| compound | symmetry | case | functional | remark | volume [Å³ per atom] |
|---|---|---|---|---|---|
| trigonal ordered ZnS$_{0.5}$Te$_{0.5}$ | P3m1 | (11-20)-plane biaxial strain: +2.4% | PET-OMat-S (machine-learned potential) | - | 25.5 |
| trigonal TiWSSe$_3$ | P3m1 | - | GFN1-xTB (tight binding) | doubtful: it relaxed to a cell whose proportions differ from the given one's by over 8% | 17.7 |